Ca3Ag2Ge4 [C2/m], (010) face, 8.7 Å slab | DFT-HSE06 (remark: doubtful: it includes the strain energy of another functional's geometry) | surface energy: 0.8 J/m^2
W6Mo [C2/m], (100) face, 9.0 Å slab | DFT-PBEsol | surface energy: 3.8 J/m^2
BaCaSb [P4/nmm], (100) face, 12.3 Å slab | DFT (LDA) | surface energy: 0.7 J/m^2
hcp Sn, (11-20) face, 11.8 Å slab | DFT-HSE06 (remark: doubtful: it includes the strain energy of another functional's geometry) | surface energy: 0.4 J/m^2 [experimental value: Sn (I41/amd): mean surface energy 0.68 J/m² (solid at melting point)]
Al2AsSb [P3m1], (11-20) surface, 4.2 Å film | DFT-PBEsol | surface energy: 0.5 J/m^2
Fe2AlB2 [P4/mbm], (100) face, 8.3 Å slab | DFT-HSE06 (remark: doubtful: it includes the strain energy of another functional's geometry) | surface energy: 2.8 J/m^2
Co5NiGa6 [Cmmm], (010) surface, 6.0 Å film | SOGGA (remark: doubtful: it includes the strain energy of another functional's geometry) | surface energy: 1.8 J/m^2
Pd2AgSb [Fm-3m], (110) face, 9.1 Å slab | DFT (LDA) (remark: doubtful: it includes the strain energy of another functional's geometry) | surface energy: 1.1 J/m^2
Sc3AsTe [P21/m], (010) face, 7.9 Å slab | DFT-HSE06 (remark: doubtful: it includes the strain energy of another functional's geometry) | surface energy: 1.2 J/m^2
MgAuBiTe3 [P21/m], (010) face, 8.8 Å slab | DFT-PBEsol | surface energy: 0.2 J/m^2
ordered Ge0.5Si0.5O2 [P21/c], (001) face, 9.4 Å slab | rev-vdW-DF2 (remark: doubtful: it includes the strain energy of another functional's geometry) | surface energy: 2.0 J/m^2
AgCu3 [R-3m], (11-20) face, 4.0 Å slab | r²SCAN+D3(BJ)-ATM (remark: doubtful: it includes the strain energy of another functional's geometry) | surface energy: 1.7 J/m^2